[harmonic transition-state theory on r²SCAN+rVV10//rev-vdW-DF2] cleavage of NH3* into NH2* and H* on the (10-15) face of ruthenium predosed with 2.4 Me-amd per square nanometre, 1.69 nm² cell, Me-amd: N,N'-dimethylacetamidinate (remark: the same calculation in rev-vdW-DF2 missed its lab check on clean surfaces' barriers; any barrier to entering the layer is left out): log10 of the reaction probability per collision from the gas (300 °C, if the layer doesn't block it) = -2.8
[harmonic transition-state theory on optB88-vdW//rev-vdW-DF2] *HCOOH → *COOH + *H on CH2CHCH2*-precovered Ir(211), 1.8 CH2CHCH2* nm⁻², cell cross-section 1.09 nm^2 (remark: the same calculation in rev-vdW-DF2 missed its lab check on clean surfaces' barriers; any barrier to entering the layer is left out): log10 of the reaction probability per collision from the gas (300 °C, if the layer doesn't block it) = 0.0